Simulation summary

Q: What does r2SCAN give for MoNb₇Ti₂Te₁₆ (space group P6̄m2) (remark: the magnetic order is undecided)?
A: The net spin moment is 0.08 Bohr magnetons per atom.

Task: estimate the HSE06 result for boron carbide (B₄C) (space group Cm).
Answer: theoretical direct band gap 4.14 eV
When B4C (R-3m) is measured, the band gap is 2.09 eV (optical measurements).

Q: What does r2SCAN+rVV10 give for FeCoSe₃ (space group C2/c)?
A: The formation energy from the elements is -0.27 eV atom⁻¹.

Q: What does r2SCAN+rVV10 give for SnPbRbCs (space group C2/c)?
A: The modulus of rigidity is 5 GPa and the elastic modulus is 14 GPa.